First-principles data

1. HZO (HfZrO4) [No. 7], H–Ta defect pair (H_i–Ta_Hf), polar orthorhombic phase, Hf and Zr in alternate (001) planes, charge 0, C1 symmetry, local vibrational mode: the highest of 3, mainly a stretch of Ta-H: r2SCAN meta-GGA harmonic vibrational wavenumber 1781 1/cm, harmonic wavenumber with deuterium substituted for the hydrogen atom of the defect 1268 1/cm
2. the gas-phase dissociative ionization e⁻ + AlH2(CF3) → AlH(CF3) + H⁺ + 2 e⁻: r²SCAN-D4//ωB97X-D3(BJ) (remark: not checked against measurements) reaction threshold energy from thermochemistry at 0 K 17.01 eV
3. fluorinated m-HfO2(-111) slab with 18.3 F atoms per nm² of surface, Hf atom (in HfI3; bonded to 3 I, and to 3 F of the surface) of reacted HfI4 (split into HfI3 (on F) and I (on Hf)), coverage = 0.76/nm2: r²SCAN on r²SCAN+rVV10 geometries (remark: the surface is metastable, as it has a lower form; other products may be lower) ground-state q_Bader(Hf) 2.25 e, Hf Bader charge (core-hole state, incl. hole charge) 2.10 e, increase in the adsorbate's Bader electron population with the core hole (an overestimate of the charge transfer) 0.20
4. tetragonal strontium titanate, Ti-site Hf (HfTi), charge 0, atom: O with 1 Ti at 1.93 Å, 1 Hf at 2.03 Å and 4 Sr at 2.65 to 2.95 Å, 2.0 Å from the defect: r2SCAN meta-GGA O Bader charge q (ground state) -1.34 e, shift in the QTAIM atomic charge of O from its value in the defect-free crystal -0.03 e